Computed values

r²SCAN gives Ba₂NbO₆Sc (space group P4/mmm) a cell volume per atom of 14.0 Å3/atom.